First-principles data

1. ZrTi$_{2}$N$_{3}$ (space group I4/mmm), Hf$_\text{Ti}$ defect, substitution level 1/10: PBE near-Fermi-level density of states (DOS, window half-width ≈ 0.4 eV) 0.409 states/eV per atom
2. WGeSi (space group I4mm), In$_\text{Si}$ defect, 20% In doping: r²SCAN unit cell dimension a 3.304 Å, cell length c 8.154 Å, average distance from the impurity site to the 10 nearest atoms 2.772 Å, ΔV$_{atom}$/V$_{atom}$ 4.270 %